Formula  Case  Method  Remark  Result
asymmetric 33.6° grain boundary (-2 -13 5)/(-3 -3 2) (Σ33) in fcc Cu  -  DFT (r2SCAN)  not checked against measurements  grain-boundary energy γ$_{GB}$ 1.09 J m⁻²
amorphous InGaZnO4 of low density (5.53 g/cm³)  O atom (bonded to 2 In and 1 Ga; 2.64 Å from the defect) at interstitial H (charge -1; as H on metal; nearest metals Zn at 1.7 Å, In at 1.9 Å, Zn at 2.9 Å, In at 2.9 Å and In at 3.4 Å)  LAK on r²SCAN geometries  such values missed their lab check; a learned potential made the glass; usually not the lowest form at this charge  C_Q(¹⁷O) 5.13 MHz
F-terminated TiN(111) (a full F monolayer on the sites of the next N layer)  reaction F* + HfCl4 → Cl* + HfFCl3, cell footprint 0.93 nm²  r²SCAN+rVV10  -  d$_{TS}$(Hf–F) of the bond formed in the reaction 2.07 Å; d$_{TS}$(Cl–Ti) of the bond formed in the reaction 3.02 Å; d$_{TS}$(Hf–Cl) of the bond cleaved in the reaction 2.45 Å; smallest of the 3 scissile fluorine–titanium bond distances at the transition state 1.99 Å; longest fluorine–titanium distance in the transition state among the 3 such bonds broken in the reaction 3.26 Å; lower bound on ν$_{imag}$ of the transition state 43 cm-1
Ne + Hf system (two neutral atoms in free space)  unrestricted formalism, lowest electronic state obtained  scalar-relativistic r²SCAN  -  excess of α over β electrons at an interatomic distance of 0.6 Å 0.00; excess of α over β electrons at an interatomic distance of 0.7 Å 2; excess of α over β electrons at an interatomic distance of 0.8 Å 2; excess of α over β electrons at an interatomic distance of 1.8 Å 2; excess of α over β electrons at an interatomic distance of 2 Å 2; excess of α over β electrons at an interatomic distance of 2.2 Å 2
m-zirconium oxide  H$_{\mathrm{O}}$, at the 4e position with 3 Zr and 1 O nearest neighbours, average bond length 2.21 Å, with elemental reservoirs  hybrid DFT (HSE06)  not checked against measurements  formation energy with the Fermi level at midgap 3.43 eV; ground-state defect charge for E$_{F}$ − E$_{V}$ = E$_{g}$/2 1 e; defect formation energy at the valence band maximum (q = +1) 0.80 eV; defect formation energy at the valence band maximum (q = 0) 5.71 eV; defect formation energy at the valence band maximum (q = -1) 10.84 eV
lone W adatom on 1.5% biaxially compressed Ru(0001)  -  RPBE  the same calculation in r2SCAN+rVV10 missed its lab check on metal adatoms  adatom adsorption energy, E$_{ads}$ = E(slab+atom) − E(slab) − E(atom) -6.191 eV
diamond (carbon)  S$_{\mathrm{i}}$, at the energy minimum of the migration path  DFT (r2SCAN)  this method missed its lab check  lowest eigenvalue of the elastic dipole tensor in charge state 0 (positive for lattice expansion) 23.6 eV; median of the three elastic dipole tensor eigenvalues for the defect with charge 0 (positive when the crystal tends to expand) 33.6 eV; largest eigenvalue of the defect force-dipole tensor at charge 0 (positive when the defect expands the lattice) 89.1 eV
Pt(111)/w-Al$_{0.67}$Sc$_{0.33}$N(0001)/Pt(111) capacitor in short circuit  8 cation planes thick, ordered alloy with zigzag chains of the rarer cation, fcc Pt strained to fit the film, abrupt single-domain model, with Al in place of all the outermost cations at its top interface  r²SCAN+rVV10  not checked against measurements  ΔΦ$_{Bn}$ (mean of top and bottom interfaces, up minus down polarization) -0.24 eV; excess energy of the P↑ state over the P↓ state 0.14 J m⁻²; top-electrode bias that makes the up and down polarization states degenerate, to first order -0.07 V